Within PBEsol, TiMoCu4 (F-43m) (on the lattice of TiMoCo4) is found to have a calculated bandgap of 0.00 eV.
Within PBE, NiAs-type CrTe (P63/mmc) is found to have a density of electronic states g(E) within roughly 0.2 eV on either side of the Fermi level of 0.520 states/eV per atom, a spin polarization near E_F of 48.19 % and a highest spin moment of any atom of 3.651 Bohr magnetons. Experimentally, CrTe (P63/mmc) has an ordered moment of 2.45 μB (NiAs type, for Cr).
Within AM05, GeSnO4 (Cmmm) is found to have a volume per atom of 11.1 Å³ per atom.
TiRuO3 (R3c) (-1% biaxial strain in the (0001) plane) was studied in PBEsol, where its volume per atom equals 9.9 Å³ per atom.